Computed values

amorphous Ti60Si40 by r2SCAN (remark: a learned potential made the glass; this method failed its lab check) -> thermal conductivity at 100 K 1.67 W/(m K), thermal conductivity at 150 K 2.39 W/(m K), thermal conductivity at 200 K 3.04 W/(m K), thermal conductivity at 250 K 3.66 W/(m K), thermal conductivity at 400 K 5.47 W/(m K), thermal conductivity at 500 K 6.67 W/(m K)
glassy Mo–Si (50 at.% Mo and 50 at.% Si) by r2SCAN (remark: a learned potential made the glass; this method failed its lab check) -> thermal conductivity at 600 K 7.37 W/(m K)
amorphous Zr63Ti24Al13 by r2SCAN (remark: a learned potential made the glass; this method failed its lab check) -> thermal conductivity at 600 K 9.92 W/(m K)
a-Ti0.69Al0.25B0.06 by r2SCAN (remark: a learned potential made the glass; some cells are partly ordered; this method failed its lab check) -> thermal conductivity at 100 K 1.71 W/(m K), thermal conductivity at 150 K 2.43 W/(m K), thermal conductivity at 200 K 3.07 W/(m K), thermal conductivity at 250 K 3.69 W/(m K), thermal conductivity at 400 K 5.52 W/(m K), thermal conductivity at 500 K 6.75 W/(m K)
a-W0.7Nb0.12B0.18 by r2SCAN (remark: a learned potential made the glass; this method failed its lab check) -> thermal conductivity at 100 K 2.02 W/(m K), thermal conductivity at 150 K 2.85 W/(m K), thermal conductivity at 200 K 3.65 W/(m K), thermal conductivity at 250 K 4.43 W/(m K), thermal conductivity at 400 K 6.78 W/(m K), thermal conductivity at 500 K 8.41 W/(m K)
a-Zr–Cu (50 at.% Zr and 50 at.% Cu) by r2SCAN (remark: a learned potential made the glass; this method failed its lab check) -> thermal conductivity at 600 K 9.35 W/(m K)
amorphous Ta62Si38 by r2SCAN (remark: a learned potential made the glass; this method failed its lab check) -> thermal conductivity at 100 K 1.61 W/(m K), thermal conductivity at 150 K 2.27 W/(m K), thermal conductivity at 200 K 2.90 W/(m K), thermal conductivity at 250 K 3.51 W/(m K), thermal conductivity at 400 K 5.39 W/(m K), thermal conductivity at 500 K 6.67 W/(m K)
glassy Ni0.52W0.36N0.12 by r2SCAN (remark: a learned potential made the glass; this method failed its lab check) -> thermal conductivity at 100 K 1.93 W/(m K), thermal conductivity at 150 K 2.75 W/(m K), thermal conductivity at 200 K 3.54 W/(m K), thermal conductivity at 250 K 4.31 W/(m K), thermal conductivity at 400 K 6.62 W/(m K), thermal conductivity at 500 K 8.18 W/(m K)